Calculated properties

Formula  System  Method  Remark  Result
reaction RhCp(CO)2* → RhCp(CO)* + CO* on Rh(211) precovered with 7.3 CO per nm²  1.78 nm² of surface per periodic cell  optB88-vdW//rev-vdW-DF2  the same calculation in rev-vdW-DF2 missed its lab check on clean surfaces' barriers  reaction barrier measured from the adsorbed reactant 0.14 eV; E_TS relative to the gas-phase reactant -3.27 eV; ΔE_a,app (covered − clean), with gas-phase reference states 1.21 eV
the reaction AlCpCl2* → AlCpCl* + Cl* on Al-terminated NiAl(100)  -  optB88-vdW//rev-vdW-DF2  the same calculation in rev-vdW-DF2 missed its lab check; an adsorbate's ring lies on the surface, and has nearly left its metal  reaction barrier measured from the adsorbed reactant 0.33 eV
reaction Si2H6* → 2 SiH3* on Ni/Si-terminated NiSi(111) precovered with 1.3 iPr-amd per nm²  1.54 nm² cell, iPr-amd: N,N'-diisopropylacetamidinate  RPBE//rev-vdW-DF2  an adsorbed state may be short-lived; the reactant is unbound in this method, so this means little  reaction barrier measured from the adsorbed reactant 1.18 eV
BH3* → BH2* + H* on Ir(111) precovered with 7.8 Cl/nm²  1.03 nm² of surface per periodic cell  optB88-vdW//rev-vdW-DF2  the same calculation in rev-vdW-DF2 missed its lab check on clean surfaces' barriers; the layer rearranges into a higher form than its reference, and a lower one may exist; the search may have missed a lower arrangement of the layer; the saddle is mainly another motion than the bond's breaking; further bonds break past the saddle  reaction barrier measured from the adsorbed reactant 0.11 eV